Simulation summary

We ran DFT-PBEsol on V_Mn^× (next to 4 Ge and 8 Mn) in tetragonal ordered Mn3Ge0.5Si0.5 (P4/mmm) (supercell size: 32 atoms, reference: pure elements) and found that its formation energy is 1.55 eV.

When Y_Nb^× in triclinic Nb2Y2C3 (P-1) (supercell size: 35 atoms, reference: pure elements) is calculated with DFT-PBEsol, the formation energy is 1.09 eV.

When In_Ga^× (site 2 of 2) in triclinic Al2Ga2In3As7 (P1) (supercell size: 28 atoms, reference: pure elements) is calculated with DFT-r2SCAN, the formation energy is 0.15 eV.

When a neutral Zr vacancy (5-fold site) in Zr2TiC2 (C2/m) (30-atom cell, from the pure elements) is calculated with SevenNet-l3i5 (machine-learned potential), the formation energy is 5.48 eV.

When S_Se^× (site 1 of 2) in monoclinic Pb7S4Se3 (C2/m) (supercell size: 42 atoms, reference: pure elements) is calculated with DFT (LDA), the formation energy is -0.19 eV.

When Ca_i^× in tetragonal AgMgCa4 (P4/mmm) (supercell size: 24 atoms, reference: pure elements) is calculated with r2SCAN+SOC (remark: doubtful: it includes the strain energy of another functional's geometry), the formation energy is 2.07 eV.

When Li_i^× in rhombohedral Pb2IrLiO6 (R3) (supercell size: 30 atoms, reference: pure elements) is calculated with optB88-vdW (remark: doubtful: it includes the strain energy of another functional's geometry), the formation energy is -2.50 eV.

We ran DFT-r2SCAN on a neutral Cu interstitial in Ge7S2Se2Te3 (Cm) (56-atom cell, from the pure elements) (remark: doubtful: it includes the strain energy of another functional's geometry) and found that its formation energy is 1.84 eV.

When a neutral Fe vacancy in FeNiSnO4 (Imma) (28-atom cell, from the pure elements) is calculated with DFT-PBEsol, the formation energy is 0.11 eV.

We ran DFT-r2SCAN on V_Co^× in rhombohedral MnCoCa3O6 (R-3c) (supercell size: 44 atoms, reference: pure elements) (remark: doubtful: the run may have ended in a false, metastable or unconverged electronic or spin state) and found that its formation energy is 1.02 eV.

When a neutral S vacancy (site 4 of 5) in Cd6S5Se (Cm) (24-atom cell, from the pure elements) is calculated with DFT-r2SCAN, the formation energy is 2.95 eV.

When V_Ge^× (site 1 of 3) in tetragonal Pt3NbCa2Ge4 (P-4m2) (supercell size: 30 atoms, reference: pure elements) is calculated with DFT-r2SCAN, the formation energy is 0.87 eV.

We ran DFT-r2SCAN on V_Sb^× (site 3 of 5) in triclinic In7PAsSb5 (P1) (supercell size: 28 atoms, reference: pure elements) and found that its formation energy is 2.50 eV.

When V_Pt^× in trigonal AgPtF6 (P-31c) (supercell size: 48 atoms, reference: pure elements) is calculated with r2SCAN+SOC, the formation energy is 7.82 eV.

We ran DFT-r2SCAN on V_Cl^× (5-fold site) in tetragonal AgCsCl3 (I4/mmm) (supercell size: 40 atoms, reference: pure elements) (remark: doubtful) and found that its formation energy is 0.80 eV.

When a neutral Nb-on-W antisite (site 1 of 2) in NbWS4 (R3m) (36-atom cell, from the pure elements) is calculated with DFT-r2SCAN (remark: doubtful: it includes the strain energy of another functional's geometry), the formation energy is -0.96 eV.

We ran SevenNet-0 (machine-learned potential) on Co_Zn^× in trigonal ZnCoSc (P31m) (supercell size: 27 atoms, reference: pure elements) (remark: doubtful: it relaxed to a cell whose proportions differ from the given one's by over 8%) and found that its formation energy is 0.31 eV.

We ran DFT-r2SCAN on a neutral Rb vacancy in RbK4CuO2Se (P4/mmm) (36-atom cell, from the pure elements) (remark: doubtful: it includes the strain energy of another functional's geometry) and found that its formation energy is 1.71 eV.

When a neutral B interstitial in Pd6B (C2/c) (42-atom cell, B-rich) is calculated with DFT-PBEsol, the formation energy is -0.89 eV.

When V_C^× (site 5 of 5) in monoclinic MoTiZr3C5 (Cm) (supercell size: 30 atoms, reference: pure elements) is calculated with DFT-HSE06 (remark: doubtful: it includes the strain energy of another functional's geometry), the formation energy is -1.03 eV.

When Ta_Zr^× in a sheet of TaZr2S6 (supercell size: 27 atoms, reference: pure elements) is calculated with DFT-r2SCAN (remark: doubtful: the cells may differ in a second way, such as a distortion that only some of them made, so their differences needn't come from the stated change), the formation energy is 1.99 eV.

When V_O^× in trigonal Sn3Ca9O2 (P-3m1) (supercell size: 28 atoms, reference: pure elements) is calculated with DFT-r2SCAN, the formation energy is 7.02 eV.

When N_C^× (next to 6 Nb) in triclinic WNb6C2N5 (P1) (supercell size: 28 atoms, reference: pure elements) is calculated with r2SCAN+D3(BJ) (remark: doubtful: it includes the strain energy of another functional's geometry), the formation energy is -2.15 eV.

We ran LAK on H_i^× in rhombohedral SnCaNa2Br6 (R3) (supercell size: 30 atoms, reference: pure elements) (remark: doubtful: it includes the strain energy of another functional's geometry) and found that its formation energy is 1.78 eV.